First-principles data

[r²SCAN+D4] AgAl₄ (#187), biaxially strained by +1% in the (11-20) plane: average DOS within approximately ±0.2 eV of the Fermi level = 0.346 states/eV per atom
[PBE+D3] InB3P2Sb2 (Pm): average DOS within approximately ±0.2 eV of the Fermi level = 0.292 states/eV per atom
[DFT-LDA] La₂RuVO₆ (#123), at p = 7.5 GPa (remark: doubtful): average DOS within approximately ±0.2 eV of the Fermi level = 0.505 states/eV per atom, largest atomic spin magnetic moment = 0.673 Bohr magnetons
[GGA-PBEsol] YFe₂Si₂ (#139): average DOS within approximately ±0.2 eV of the Fermi level = 0.937 states/eV per atom
[GGA-PBEsol] ordered W₀.₅Mo₀.₅ (#40), biaxially strained by +2.4% in the (010) plane: average DOS within approximately ±0.2 eV of the Fermi level = 0.529 states/eV per atom, strain energy per atom = 24.66 meV per atom, mean biaxial stress (tension positive) = 10.31 GPa
[GGA-PBE] TiPtNi₂Si₄ (#6), at p = 15 GPa (remark: doubtful: the average over energy may be far from the value at the Fermi level itself, and can even change the other way): average DOS within approximately ±0.2 eV of the Fermi level = 0.508 states/eV per atom
[GGA-PBE] HfVTe₄, two-dimensional (2D) nanosheet (remark: doubtful: the average over energy may be far from the value at the Fermi level itself, and can even change the other way): average DOS within approximately ±0.2 eV of the Fermi level = 0.503 states/eV per atom
[WC] MnNi2Zn (Pmmm), +4.5% shear strain between [010] and [100]: average DOS within approximately ±0.2 eV of the Fermi level = 0.448 states/eV per atom, average Fermi velocity = 4.442 10⁵ m/s, spin polarization P close to the Fermi level = 4.47 %, largest atomic spin magnetic moment = 3.329 Bohr magnetons
[GGA-PBEsol] Cu₂Al₃ (#71): average DOS within approximately ±0.2 eV of the Fermi level = 0.350 states/eV per atom
[optB88-vdW] delta-HfN: average DOS within approximately ±0.2 eV of the Fermi level = 0.303 states/eV per atom, average Fermi velocity = 10.96 10⁵ m/s
[optB88-vdW] cubic YSn₃ (remark: doubtful): average DOS within approximately ±0.2 eV of the Fermi level = 0.516 states/eV per atom
[DFT-LDA] Sr₂ZrRuO₆ (#87), biaxially strained by +1% in the (001) plane: average DOS within approximately ±0.2 eV of the Fermi level = 0.317 states/eV per atom, spin polarization P close to the Fermi level = -64.95 %, largest atomic spin magnetic moment = 1.384 Bohr magnetons
[GGA-PBEsol] ordered CuIn₀.₅Al₁.₅ (#42): average DOS within approximately ±0.2 eV of the Fermi level = 0.347 states/eV per atom
[PBE+D3(BJ)] AlCu (Pm-3m): average DOS within approximately ±0.2 eV of the Fermi level = 0.307 states/eV per atom
[r²SCAN] ThCu2Pb2 (P4/nmm), on the lattice of ThCu2Sn2: average DOS within approximately ±0.2 eV of the Fermi level = 0.254 states/eV per atom
[PBE+D3(BJ)] ScNbSe₂Te₂ (#187): average DOS within approximately ±0.2 eV of the Fermi level = 0.965 states/eV per atom